Calculated properties

Task: estimate the EAM (force field) result for TaWMo3 in Cm, monoclinic (-2.4% biaxial strain in the (001) plane).
Answer: energy difference ΔE with respect to the unstrained lattice 26.08 meV per atom and average in-plane stress (σxx + σyy)/2 (tensile > 0) -10.92 GPa

Q: What does r²SCAN give for Cd5MgSe4Te2 in P3m1 (+0.8% uniaxial strain along [11-20])?
A: The energy difference ΔE with respect to the unstrained lattice is 0.204 meV per atom and the σ (uniaxial, tension positive) is 0.331 GPa.

Task: estimate the SOGGA result for B1 YN (+1.6% biaxial strain in the (110) plane).
Answer: energy difference ΔE with respect to the unstrained lattice 8.310 meV per atom and average in-plane stress (σxx + σyy)/2 (tensile > 0) 5.864 GPa

Task: estimate the rMS-RPBEl result for In5GaSb6 in C222, orthorhombic (+3% biaxial strain in the (010) plane, other dimensions held).
Answer: energy difference ΔE with respect to the unstrained lattice 16.35 meV per atom and average in-plane stress (σxx + σyy)/2 (tensile > 0) 2.349 GPa

Q: What does PBEsol+D3 give for GeI3 in R-3, rhombohedral (+1.5% biaxial strain in the (10-10) plane)?
A: The energy difference ΔE with respect to the unstrained lattice is 1.436 meV per atom and the average in-plane stress (σxx + σyy)/2 (tensile > 0) is 0.381 GPa.

Task: estimate the r²SCAN result for MgGeN2 in R-3m, rhombohedral (+1% uniaxial strain along [1-100]).
Answer: energy difference ΔE with respect to the unstrained lattice 1.193 meV per atom and σ (uniaxial, tension positive) 4.001 GPa

Q: What does r²SCAN give for Nb4VRh5 in P4/mmm (+1.5% biaxial strain in the (001) plane) (remark: doubtful)?
A: The energy difference ΔE with respect to the unstrained lattice is 7.470 meV per atom.

Task: estimate the r²SCAN result for BaCu2O2 in I41/amd, tetragonal (+3% uniaxial strain along [001], other dimensions held).
Answer: energy difference ΔE with respect to the unstrained lattice 6.017 meV per atom and σ (uniaxial, tension positive) 3.960 GPa

Task: estimate the r2SCAN+rVV10 result for GePb8C3 in P3m1, trigonal (-1% biaxial strain in the (0001) plane) (remark: doubtful).
Answer: energy difference ΔE with respect to the unstrained lattice 2.022 meV per atom

Task: estimate the EAM (force field) result for TiWAl6 in C2/m, monoclinic (+1% uniaxial strain along [100], other dimensions held) (remark: doubtful: it relaxed to a cell whose proportions differ from the given one's by over 8%).
Answer: energy difference ΔE with respect to the unstrained lattice 0.536 meV per atom and σ (uniaxial, tension positive) 0.979 GPa

Task: estimate the PET-MAD-S 1.6 (machine-learned potential) result for In4GaP4Bi in R3m, rhombohedral (-2% biaxial strain in the (0001) plane).
Answer: energy difference ΔE with respect to the unstrained lattice 7.610 meV per atom and average in-plane stress (σxx + σyy)/2 (tensile > 0) -2.283 GPa

Q: What does PET-OMat-S (machine-learned potential) give for ordered Si0.5Ge0.5 in P-4m2, tetragonal (+1% biaxial strain in the (100) plane)?
A: The energy difference ΔE with respect to the unstrained lattice is 2.194 meV per atom and the average in-plane stress (σxx + σyy)/2 (tensile > 0) is 1.614 GPa.

Q: What does r²SCAN give for Nb2MoIr3Co6 in Pmmm, orthorhombic (-2.4% biaxial strain in the (001) plane) (remark: doubtful)?
A: The energy difference ΔE with respect to the unstrained lattice is 18.16 meV per atom and the average in-plane stress (σxx + σyy)/2 (tensile > 0) is -9.911 GPa.

Q: What does GGA-PBEsol give for monoclinic BaBiO3 in C2/m, monoclinic (+3% uniaxial strain along [001], other dimensions held)?
A: The energy difference ΔE with respect to the unstrained lattice is 9.151 meV per atom and the σ (uniaxial, tension positive) is 5.841 GPa.

Task: estimate the SevenNet-0 (machine-learned potential) result for SrB2PtO6 in R-3 (-3.6% biaxial strain in the (0001) plane).
Answer: energy difference ΔE with respect to the unstrained lattice 19.73 meV per atom and average in-plane stress (σxx + σyy)/2 (tensile > 0) -7.399 GPa

Q: What does CHGNet 0.3.0+D3(BJ) (machine-learned potential) give for chalcostibite CuSbS2 (-3.6% uniaxial strain along [010], other dimensions held) (remark: doubtful: it relaxed to a cell whose proportions differ from the given one's by over 8%)?
A: The energy difference ΔE with respect to the unstrained lattice is 6.779 meV per atom and the σ (uniaxial, tension positive) is -3.014 GPa.

Task: estimate the GGA-PBEsol result for MgPdAu6 in I4/mmm (-2.4% biaxial strain in the (001) plane, other dimensions held) (remark: doubtful).
Answer: energy difference ΔE with respect to the unstrained lattice 21.85 meV per atom

Q: What does PET-OMAD-S (machine-learned potential) give for AuCu2Li in I-4m2 (+2.4% biaxial strain in the (110) plane, other dimensions held)?
A: The energy difference ΔE with respect to the unstrained lattice is 10.66 meV per atom and the average in-plane stress (σxx + σyy)/2 (tensile > 0) is 5.268 GPa.

Task: estimate the PET-OMat-S (machine-learned potential) result for Mo2IrPt5 in Amm2, orthorhombic (+2% biaxial strain in the (001) plane, other dimensions held).
Answer: energy difference ΔE with respect to the unstrained lattice 21.58 meV per atom and average in-plane stress (σxx + σyy)/2 (tensile > 0) 10.67 GPa

Task: estimate the MACE-MPA-0 (machine-learned potential) result for PdNi3B2 in Fmm2, orthorhombic (-1% uniaxial strain along [100]).
Answer: energy difference ΔE with respect to the unstrained lattice 0.717 meV per atom and σ (uniaxial, tension positive) -2.360 GPa

Task: estimate the r²SCAN result for FeZn13 in C2/m (+2.4% biaxial strain in the (001) plane, other dimensions held) (remark: doubtful).
Answer: energy difference ΔE with respect to the unstrained lattice 11.16 meV per atom

Task: estimate the SevenNet-0+D3(BJ) (machine-learned potential) result for Gd3NbO7 in C2221, orthorhombic (+3% shear strain between [010] and [100]).
Answer: energy difference ΔE with respect to the unstrained lattice 2.298 meV per atom and τ 1.772 GPa

Q: What does PET-OMat-S (machine-learned potential) give for Rh2RuAl4 in R3m, rhombohedral (-1% biaxial strain in the (0001) plane)?
A: The energy difference ΔE with respect to the unstrained lattice is 2.759 meV per atom and the average in-plane stress (σxx + σyy)/2 (tensile > 0) is -3.107 GPa.

Task: estimate the OFR2 result for LuAu2 in P6/mmm, hexagonal (+3.6% uniaxial strain along [0001]) (remark: doubtful).
Answer: energy difference ΔE with respect to the unstrained lattice 6.921 meV per atom

Q: What does EAM (force field) give for Mg2NiAl in P63/mmc, hexagonal (+0.75% uniaxial strain along [1-100])?
A: The energy difference ΔE with respect to the unstrained lattice is 0.097 meV per atom and the σ (uniaxial, tension positive) is 0.216 GPa.

Task: estimate the PET-OMat-S (machine-learned potential) result for TaNiGa in P-62m, hexagonal (-1% biaxial strain in the (0001) plane).
Answer: energy difference ΔE with respect to the unstrained lattice 1.534 meV per atom and average in-plane stress (σxx + σyy)/2 (tensile > 0) -2.130 GPa

Q: What does MACE-MPA-0 (machine-learned potential) give for NaCuSe in Cmme, orthorhombic (-1% biaxial strain in the (001) plane) (remark: doubtful: it relaxed to a cell whose proportions differ from the given one's by over 8%)?
A: The energy difference ΔE with respect to the unstrained lattice is 0.219 meV per atom and the average in-plane stress (σxx + σyy)/2 (tensile > 0) is -0.141 GPa.

Task: estimate the PET-OMat-S (machine-learned potential) result for Pb6S2SeTe3 in Pmmm (-0.75% biaxial strain in the (001) plane).
Answer: energy difference ΔE with respect to the unstrained lattice 0.887 meV per atom and average in-plane stress (σxx + σyy)/2 (tensile > 0) -0.599 GPa

Task: estimate the MACE-MPA-0 (machine-learned potential) result for Cu2SnTe3 in Cmc21 (+2% biaxial strain in the (001) plane, other dimensions held).
Answer: energy difference ΔE with respect to the unstrained lattice 6.753 meV per atom and average in-plane stress (σxx + σyy)/2 (tensile > 0) 1.747 GPa

Task: estimate the r²SCAN result for InAl11O17 in P63/mmc, hexagonal (+2% biaxial strain in the (10-10) plane, other dimensions held).
Answer: energy difference ΔE with respect to the unstrained lattice 10.03 meV per atom and average in-plane stress (σxx + σyy)/2 (tensile > 0) 7.183 GPa

Task: estimate the GGA-PBEsol result for GaAl5P6 in P31m, trigonal (+0.5% uniaxial strain along [11-20]).
Answer: energy difference ΔE with respect to the unstrained lattice 0.189 meV per atom and σ (uniaxial, tension positive) 0.625 GPa

Task: estimate the GGA-PBEsol result for wolframite-type MgWO4 in P2/c, monoclinic (+1.5% uniaxial strain along [100], other dimensions held).
Answer: energy difference ΔE with respect to the unstrained lattice 1.388 meV per atom and σ (uniaxial, tension positive) 3.188 GPa